Simulation summary

In$_3$Se$_2$S (space group Cm); PBEsol+D3(BJ); electron effective mass: 0.08 m_0
Cd3MgS2Se2 (space group Cmm2); PBEsol+SOC; hole eff. mass (directional harmonic avg.): 0.298 m_0
Zn$_6$S$_5$Se (space group P3m1); DFT-PBE; a-axis lattice constant: 3.881 Å; cell parameter along the c axis: 19.05 Å; density ρ: 4.222 g/cc; mean nearest-neighbour (NN) spacing: 2.365 Å
Mg2GeSnN4 (space group Pc), +2% biaxial strain in the (001) plane; MACE-MPA-0 (machine-learned potential); V/N: 13.6 Å3/atom
ordered AlSb$_{0.25}$P$_{0.75}$ (space group P$\bar{4}$3m), [001] axis strained uniaxially by +1%; DFT-PBEsol; lowest zone-centre optic mode frequency (negative when imaginary): 96.70 cm-1
ordered Ge$_{1.5}$Si$_{1.5}$N$_4$ (space group R3), biaxially strained by +1% in the (0001) plane; PBE+D3(BJ) (remark: doubtful); hole eff. mass (directional harmonic avg.): 1.429 m_0
Pb3P2As4I4 (space group P3m1); DFT-r2SCAN; calculated VBM–CBM gap: 0.00 eV
CsSb$_2$Se$_6$ (space group Fd$\bar{3}$m); DFT-PBE; calculated VBM–CBM gap: 0.00 eV
SiGa (space group Pm-3m); DFT-PBE (remark: doubtful); DOS within ~0.2 eV of E$_F$: 0.440 states/eV per atom
dysprosium oxytelluride (space group I4/mmm), biaxially strained by -0.75% in the (001) plane; DFT-PBE; net magnetic moment μ: 1.98 μB/atom
orthorhombic ZnSiN2 (space group Pna21), +4.5% shear strain between [010] and [001]; DFT-PBE; calculated VBM–CBM gap: 3.11 eV
Fe$_4$Ni (space group Fmmm), biaxially strained by -1.5% in the (001) plane; DFT (LDA); longest Ni bond length in the first coordination shell: 2.381 Å; (001) out-of-plane strain: 1.213 %
3C-silicon carbide (space group F$\bar{4}$3m), biaxially strained by +1.5% in the (001) plane; DFT-PBE; hole eff. mass (directional harmonic avg.): 0.513 m_0 [measured: unstrained SiC (3C, F-43m): hole mass 0.45 m_e]
RuCoNiSi6 (space group I4mm), at 6 GPa; DFT-r2SCAN; DOS within ~0.2 eV of E$_F$: 0.306 states/eV per atom
strontium diazenide (space group I4/mmm), lattice fixed to that of CaN$_2$; DFT-PBE; DOS within ~0.2 eV of E$_F$: 0.438 states/eV per atom; average Fermi velocity: 5.909 10⁵ m/s
In$_2$Ga$_3$AlSb$_6$ (space group P3m1); SevenNet-0+D3(BJ) (machine-learned potential); lowest zone-centre optic mode frequency (negative when imaginary): 21.89 cm-1